First-principles data

At the r²SCAN level, BaMg2PtGa in P4/mmm shows a heat of formation of -0.56 eV/atom.